Calculated properties

According to DFT-PBEsol, As2 Cd1 K2 Mg1 in P-4m2, #115 (remark: doubtful) has a mh* (harmonic average over directions) of 0.497 mₑ.

At the DFT (LDA) level, Br2 Cl2 In2 Se1 in Fmmm, #69 shows a mh* (harmonic average over directions) of 0.235 mₑ, a frequency of the highest optical mode at Γ in the computed cell of 248.4 1/cm and an excess enthalpy over a mechanical mixture of I4/mmm In2SeCl4 and I4/mmm In2SeBr4 of -1.013 meV/atom.

At the DFT (LDA) level, Bi2 O6 Te1 in Ccce, #68 shows a mh* (harmonic average over directions) of 1.811 mₑ.

According to r2SCAN+D3(BJ), S4 Se6 Sn4 Zr1 in P3m1, #156 has a mh* (harmonic average over directions) of 0.692 mₑ.

At the r2SCAN+D3(BJ) level, As4 Ca1 K2 Rb2 Sr3 in Fmm2, #42 shows a mh* (harmonic average over directions) of 0.915 mₑ.

At the WC level, As1 Br1 Cl2 Zn3 in Pm, #6 shows a mh* (harmonic average over directions) of 0.283 mₑ and an excess enthalpy over a mechanical mixture of Pm Zn3AsCl3 and Pm Zn3AsBr3 of 7.220 meV/atom.

At the HSE12s level, Nb2 O8 Pb1 Sr1 in C2/m, #12 (remark: doubtful) shows a mh* (harmonic average over directions) of 1.742 mₑ.

At the r2SCAN+D3(BJ) level, C2 F4 Ga1 Lu3 in Cm, #8 (remark: doubtful) shows a mh* (harmonic average over directions) of 0.857 mₑ.

At the DFT (LDA) level, ordered Na0.5K0.5H in R3m, #160 shows a mh* (harmonic average over directions) of 0.926 mₑ.

At the vdW-DF level, Cs3La3Te2S4 in P1 (remark: doubtful) shows a mh* (harmonic average over directions) of 1.497 mₑ.

At the TASK level, Bi6 Ca4 O13 in Amm2, #38 shows a mh* (harmonic average over directions) of 1.297 mₑ.

According to DFT (r2SCAN), Ca1 K2 Te2 in Ibam, #72 has a mh* (harmonic average over directions) of 1.596 mₑ.

According to DFT-PBEsol, AgIn4AlSe8 in P-42m (remark: doubtful) has a mh* (harmonic average over directions) of 0.942 mₑ.

According to AM05, CsB3S5 in P1 (remark: doubtful) has a mh* (harmonic average over directions) of 1.972 mₑ.

At the DFT-PBEsol level, Ge1 P4 Pb1 Zn2 in I-4, #82 shows a mh* (harmonic average over directions) of 0.102 mₑ, an arithmetic mean of the Voigt and Reuss shear moduli of 41.13 GPa, an aggregate Young's modulus Y (VRH) of 103.8 GPa, a frequency of the highest optical mode at Γ in the computed cell of 358.9 1/cm, an excess enthalpy over a mechanical mixture of I-42d ZnGeP2 and I-42d ZnPbP2 of 11.12 meV/atom and a Poisson's ratio νH in the Hill approximation of 0.262.

At the r2SCAN+D3(BJ) level, Cl1 O1 Sr1 in C2/m, #12 (remark: doubtful: it relaxed to a cell whose proportions differ from the given one's by over 8%) shows a mh* (harmonic average over directions) of 5.439 mₑ.

At the optPBE-vdW level, Cs2Be2BrCl5 in Cm (remark: doubtful) shows a mh* (harmonic average over directions) of 4.123 mₑ.

At the DFT-PBEsol level, Br2 Ca3 I1 P1 in P4/mmm, #123 shows a mh* (harmonic average over directions) of 0.352 mₑ, an arithmetic mean of the Voigt and Reuss shear moduli of 23.99 GPa, an aggregate Young's modulus Y (VRH) of 59.42 GPa, a c11 of 86.98 GPa and a c12 of 9.88 GPa.

According to MS-PBEl, Cl6 Cs2 Ir1 Na1 in P-3m1, #164 has a mh* (harmonic average over directions) of 4.598 mₑ.

At the r2SCAN+rVV10 level, As1 Br2 Cl4 K2 Na1 in I4/mmm, #139 (remark: doubtful) shows a mh* (harmonic average over directions) of 2.376 mₑ.

At the rev-vdW-DF2 level, Cd1 Ge1 K2 S4 in I-4, #82 shows a mh* (harmonic average over directions) of 0.854 mₑ.

According to DFT (r2SCAN), CsInSe2 in I-4m2 has a mh* (harmonic average over directions) of 1.142 mₑ.

According to WC, NaAuHPS4 in P1 has a mh* (harmonic average over directions) of 1.070 mₑ.

At the optB88-vdW level, Cu1 In1 S1 Te1 in Cc, #9 (remark: doubtful: the gap is so narrow that the bands may be inverted) shows a mh* (harmonic average over directions) of 0.399 mₑ.

According to TPSS, SrH2CdO2Cl2 in P3m1 (remark: doubtful) has a mh* (harmonic average over directions) of 3.183 mₑ.

At the DFT (r2SCAN) level, germylpotassium in P21/m, #11 shows a mh* (harmonic average over directions) of 1.202 mₑ.

At the DFT (r2SCAN) level, Al2 Ga1 O6 Sc1 in R3m, #160 shows a mh* (harmonic average over directions) of 0.961 mₑ.

At the DFT (LDA) level, Pb6SnTe7 in R-3m (remark: doubtful) shows a mh* (harmonic average over directions) of 0.094 mₑ.

At the DFT (LDA) level, Mg1 Pb2 S3 in P-3m1, #164 shows a mh* (harmonic average over directions) of 0.204 mₑ.

At the DFT-PBEsol level, N1 O2 Sr1 V1 in P4mm, #99 (remark: doubtful) shows a mh* (harmonic average over directions) of 1.515 mₑ.

According to DFT (LDA), Na1 Rh1 Te2 in R-3m, #166 (remark: doubtful: the gap is so narrow that the bands may be inverted) has a mh* (harmonic average over directions) of 0.597 mₑ.

At the DFT-PBEsol level, Cd1 O2 S1 Se1 Zn3 in P1, #1 shows a mh* (harmonic average over directions) of 0.263 mₑ, an arithmetic mean of the Voigt and Reuss shear moduli of 27.90 GPa, an aggregate Young's modulus Y (VRH) of 76.19 GPa, a frequency of the highest optical mode at Γ in the computed cell of 458.1 1/cm, an excess enthalpy over a mechanical mixture of C2 Zn3CdO2S2 and C2 Zn3CdO2Se2 of 4.140 meV/atom and a Poisson's ratio νH in the Hill approximation of 0.365.